Calculated properties

Calculations on an isolated MgO(100) slab of 7 cation planes built from the B1 (Fm-3m) phase (3×3 cell, bare, doped with 1 Ba for Mg per 79 Å² cell, dopants in the second cation layer) with r2SCAN+rVV10 (remark: not checked against measurements) yield a mean effective coordination number of Ba of 5.7, a mean bond length of Ba of 2.398 Å, a mean Bader charge of Ba of 1.31 e and a mean change in the bond vectors far from the dopants of 0.01 Å.